Ga2Al2N3Sb in P3m1; DFT (PBE); formation energy: -0.64 eV/atom
Co4MoNb in F-43m, ε_biax = -3.6% in the (001) plane, all other strains zero; DFT (PBEsol); mean distance to the nearest neighbour: 2.371 Å; shortest distance from Nb to its first shell of neighbours: 2.641 Å; longest distance from Nb to its first shell of neighbours: 2.782 Å
ordered AlAs0.5Sb0.5 in P-4m2; PET-OMat-S (machine-learned potential); bulk modulus: 57 GPa
MoHfC in P3m1; PET-OMAD-S (machine-learned potential); elastic constant C44: 52.27 GPa; Poisson's ratio (Hill average): 0.333; longitudinal speed of sound in a polycrystal: 5.157 km/s; transverse speed of sound in a polycrystal: 2.579 km/s; elastic Debye temperature: 359.3 K
Sn2V4O9F2 in C2/m; PBE+U; largest spin moment on one atom: 1.130 μB
rock-salt ScN in Fm-3m, -0.75% biaxial strain in the (001) plane; DFT (PBE); lowest optical phonon at the zone centre (negative if imaginary): 272.1 cm⁻¹
CoFe2Nb3B in Fd-3m; DFT (PBE); volume: 13.7 Å³/atom
MoMg2As2F in P-6m2; DFT (PBEsol); volume: 18.4 Å³/atom